Simulation summary

When Al$_3$Pd$_2$Gd in P6/mmm, hexagonal is calculated with DFT-r2SCAN, the colour CIELAB (L*) is 72, the colour CIELAB (a*) is 4, the colour CIELAB (b*) is 6 and the colour CIELAB (C*) is 7.